InGaZnO$_4$ quenched into the amorphous state at 270 K ps⁻¹, O atom (bonded to 1 In, 1 Ga and 2 Zn; 2.99 Å from the defect) at an O vacancy (charge +2; the missing O was bonded to 2 In and 2 Zn; nearest metals Zn at 1.6 Å, Zn at 1.9 Å, In at 2.5 Å, In at 2.6 Å and Ga at 3.0 Å); LAK on r2SCAN geometries (remark: such values missed their lab check; a learned potential made the glass; includes a lasting rearrangement of the glass); ¹⁷O quadrupole coupling C_Q (eQV_zz/h): -2.89 MHz